At the an optimally tuned hybrid with spin-orbit coupling level, Cu$_2$ZnBr$_4$ (No. 121) shows a calculated band gap of 3.77 eV.
At the r2SCAN meta-GGA level, CaAlN (No. 129) shows a density of 2.81 g/cm³, an energy above competing phases of 164 meV/atom, a cohesive energy of 4.43 eV/atom and a states at Fermi level of 0.13 per eV per atom.